crystal	functional	remark	result
La0.8Be0.2O1.4/GaN gate stack	r2SCAN	a learned potential made the glass	density of the dielectric 5.790 g/cm^3; electronic dielectric constant of the gate insulator 4.056
RuAl(110) on Ni2Si(210) (Co2Si structure)	r2SCAN+rVV10	-	interface spacing 1.83 angstrom